Simulation summary

With r²SCAN+rVV10, we obtain for a free-standing (110) film of 3 cation layers cut from tetragonal (P42/nmc) Hf0.5Zr0.5O2 (indexed on a 3.6 × 3.6 × 5.2 Å cell, Hf and Zr in alternate planes, bare) (remark: not checked against measurements; the film left that phase as it relaxed, and what it became depends on the search; the k-mesh can miss a band edge) an ionisation energy (mean of both faces) of 7.54 eV, an electron affinity (mean of both faces) of 3.17 eV and a calculated band gap (counting any surface states) of 4.37 eV.
With r²SCAN+rVV10, we obtain for a freestanding (011)-oriented HfO2 thin film 8 cation layers thick, cut from the ferroelectric orthorhombic Pca2_1 phase (polar axis: c, adsorbed H2O: 4 per face, cell area: 37 Å²) (remark: not checked against measurements; some molecules are loosely bound and turn easily; sensitive to the arrangement of H; the k-mesh can miss a band edge) an ionisation energy (polarization's positive face) of 4.66 eV, an ionisation energy (polarization's negative face) of 5.98 eV, an electron affinity (polarization's positive face) of 1.46 eV, an electron affinity (polarization's negative face) of 2.78 eV and a calculated band gap (counting any surface states) of 3.19 eV.
Calculations on a free-standing (001) film of 6 cation layers cut from polar orthorhombic (Pca21) ZrO2 (polar axis c, with 1 × (O replaced by 2 Cl) on each face per 27 Å² cell, faces named by its polarization as cut) with one-shot HSE06 on r²SCAN+rVV10 orbitals and geometries (remark: not checked against measurements; the film left that phase as it relaxed, and what it became depends on the search; the k-mesh can miss a band edge) yield an ionisation energy (polarization's positive face) of 8.47 eV, an ionisation energy (polarization's negative face) of 8.47 eV, an electron affinity (polarization's positive face) of 4.10 eV, an electron affinity (polarization's negative face) of 4.11 eV and a calculated band gap (counting any surface states) of 4.37 eV.
With one-shot HSE06 on r²SCAN+rVV10 orbitals and geometries, we obtain for the 5-cation-layer CeO2(111) slab (fluorite, Fm-3m) in vacuum (3 H2O adsorbed on each surface per 51 Å² cell) (remark: this method missed its lab check; sensitive to the arrangement of H; the k-mesh can miss a band edge) an ionisation energy (from the bulk band edge, face with the higher vacuum level) of 7.16 eV and an ionisation energy (from the bulk band edge, face with the lower vacuum level) of 6.74 eV.